Crystal; Symmetry; System; Theory; D(E) averaged from about 0.4 eV below to about 0.4 eV above EF [states/eV per atom]
breithauptite (NiSb); P63/mmc; neutral Ni vacancy, 48-atom cell; DFT-LDA; 0.607
FeB-type TiB; -; neutral Vac_Ti, 32-atom cell; DFT (r2SCAN); 0.540
PdPtTe2; R3m; -; rev-vdW-DF2; 0.489
CSi7; P1; under -0.75% of biaxial strain in the (001) plane (on the ordered crystal's own axes); DFT (r2SCAN); 0.057